Simulation summary

GGA-PBEsol run on BaCrSe3 (Pm-3m, No. 221) (remark: not the ground state; without LO-TO splitting) finished: top zone-centre optical mode = 176 cm⁻¹
Stillinger-Weber (force field) run on Cd3HgZn4Se8 (R3m), at 1.5 GPa finished: average volume per atom = 24.5 Å³/atom
HSE run on KAlTe2 (Cccm, No. 66) finished: theoretical E_gap = 2.42 eV
GGA-PBEsol run on V2Co4PtGeSi4 (I4mm) (remark: doubtful: the cells may be in different spin or electronic states, so their differences needn't come from the stated change) finished: total magnetic moment per atom = 0.16 μB/atom
HSE run on Sc2InGaN4 (Imm2) finished: mass density = 4.929 g/cc, mean nearest-neighbor separation = 2.035 Å, unit cell dimension a = 6.770 Å, lattice constant b = 6.831 Å, unit-cell edge length c = 9.631 Å
HSE run on Cs2K4I5Br (Amm2, No. 38) (remark: doubtful: the cell's symmetry or starting geometry may have kept it from a lower structure) finished: distance from K to its farthest first-shell neighbor = 3.834 Å
HSE06+D3 run on SeO2Cl2 (Fdd2), at 8 GPa finished: theoretical Eg^dir = 4.232 eV
r2SCAN+rVV10 run on PtRe2Se2Te4 (P-6m2, No. 187) finished: density of states N(E) averaged over approximately EF ± 0.2 eV = 0.592 states/eV per atom, spin polarisation near the Fermi level = 22.39 %, max. atomic spin moment ms = 0.896 Bohr magnetons
HSE run on Cs2InCrBr6 (Fm-3m, No. 225) (remark: not the ground state) finished: total magnetic moment per atom = 0.30 μB/atom
LDA run on HfFe5 (F-43m, No. 216), -1% biaxial strain in the (001) plane finished: E(ε) − E(0) = 2.592 meV per atom, mean in-plane stress (negative in compression) = -3.196 GPa
vdW-DF-cx run on CoPt4 (I4/mmm, No. 139) finished: density of states N(E) averaged over approximately EF ± 0.2 eV = 1.373 states/eV per atom, spin polarisation near the Fermi level = -7.10 %, max. atomic spin moment ms = 1.850 Bohr magnetons
PET-MAD-S 1.6 (machine-learned potential) run on CuAu3Ag2In4Sn2 (Amm2, No. 38) finished: polycrystalline shear modulus in the Voigt-Reuss-Hill approximation = 16.21 GPa, E_Hill = 45.24 GPa, frequency of the highest optical mode at Γ in the computed cell = 171.3 cm⁻¹, E − E(Fmm2 ordering) = 1.290 meV per atom, ν (Hill average) = 0.395, isotropic aggregate VP = 3.101 km s⁻¹
DD-r2SCANH run on C2N2Se3 (Pnma) finished: theoretical Eg^dir = 3.924 eV
GGA-PBEsol run on Ta4V3W (P4/mmm) finished: average volume per atom = 15.7 Å³/atom
r²SCAN run on InGa2AuP4 (P-42m, No. 111) finished: formation energy per atom = -0.21 eV atom⁻¹
HSE06+D3(BJ) run on AsAt3 (R-3, No. 148) finished: lowest zone-center optical phonon frequency (negative if imaginary) = 34.90 cm⁻¹
PET-OMat-S (machine-learned potential) run on Na6FeS4 (P6_3mc, No. 186) finished: formation energy per atom = -0.94 eV atom⁻¹
GGA-PBEsol run on CdMg4S2Se3 (I-4m2, No. 119) finished: average volume per atom = 25.0 Å³/atom
r²SCAN run on Nb3V (Cmcm, No. 63) finished: unit cell dimension a = 8.835 Å, lattice constant b = 9.397 Å, unit-cell edge length c = 3.249 Å, mass density = 8.117 g/cc, mean nearest-neighbor separation = 2.717 Å
r2SCAN0 run on MgHg3Se2Te2 (Cmm2, No. 35) finished: absorption edge at α = 10 μm⁻¹ = 2.078 eV, optical reflectivity at a wavelength of 589 nm = 28.61 %, index of refraction at 589 nm = 3.212, index of refraction at 193 nm = 2.205, imaginary part of the refractive index at 193 nm = 1.394
GGA-PBEsol run on Al6BAs7 (R3m, No. 160), +2.25% biaxial strain in the (0001) plane (remark: doubtful: the gap is so narrow that the bands may be inverted) finished: CBM effective mass = 0.08 mₑ
r²SCAN run on MgLa2O4 (Cmce, No. 64) finished: formation energy per atom = -3.52 eV atom⁻¹
GGA-PBEsol run on Y2TaN3O (Immm, No. 71) (remark: doubtful: the gap is so narrow that the bands may be crossed or inverted) finished: theoretical Eg^dir = 0.100 eV
HSE run on KNi2Se2 (I4/mmm, No. 139) (remark: doubtful: it relaxed to a cell whose proportions differ from the given one's by over 8%) finished: formation energy per atom = -0.52 eV atom⁻¹
rMS-RPBEl run on SnAl2GeP4 (Fmm2, No. 42) finished: theoretical E_gap = 0.00 eV
r²SCAN run on CdRh2Se4 (C2/m, No. 12) finished: formation energy per atom = -0.50 eV atom⁻¹
HSE03 run on WRu8 (I4/mmm, No. 139) finished: average volume per atom = 13.6 Å³/atom
r²SCAN run on Sc2VNiO6 (P2_1/c, No. 14) finished: average volume per atom = 10.1 Å³/atom
r²SCAN run on SrCu3Ge4O12 (Im-3, No. 204) finished: unit cell dimension a = 7.273 Å, mass density = 6.569 g/cc, mean nearest-neighbor separation = 1.957 Å, shortest center-to-vertex distance in the Sr coordination polyhedron = 2.592 Å, distance from Sr to its farthest first-shell neighbor = 2.592 Å
SG4 run on Cu3AuS2 (R32, No. 155) finished: formation energy per atom = -0.02 eV atom⁻¹
PET-OMAD-S (machine-learned potential) run on LaGe4C4 (P-6m2) (remark: without LO-TO splitting) finished: top zone-centre optical mode = 884 cm⁻¹
GGA-PBEsol run on MoMnAs (P4/nmm, No. 129), -3% uniaxial strain along [100] finished: average volume per atom = 15.0 Å³/atom